Simulation summary

With r²SCAN, we obtain for Ba5O18Ta6 (space group Pmmm, #47) a shear modulus of 107 GPa and a Young's modulus of 273 GPa. With r²SCAN, we obtain for Co12N3Zn4 (space group Im-3m, #229) a shear modulus of 103 GPa and a Young's modulus of 266 GPa. With r²SCAN, we obtain for Ag2BiTh5 (space group I4/mcm, #140) a shear modulus of 12 GPa and a Young's modulus of 35 GPa. With r²SCAN, we obtain for N12Nb2Re5W (space group Cm, #8) a shear modulus of 142 GPa and a Young's modulus of 358 GPa. With r²SCAN+U, we obtain for Mg15O18V2 (space group C2/m, #12) a shear modulus of 127 GPa and a Young's modulus of 303 GPa. With r²SCAN, we obtain for BiO3Rb (space group R-3, #148) a shear modulus of 25 GPa and a Young's modulus of 66 GPa. With DFT-LDA, we obtain for NSb3Th (space group P21/m, #11) a shear modulus of 31 GPa and a Young's modulus of 81 GPa. Calculations on ordered Ni3Ge0.5Si0.5 (space group P4/mmm, #123) with r²SCAN yield a shear modulus of 105 GPa and a Young's modulus of 273 GPa.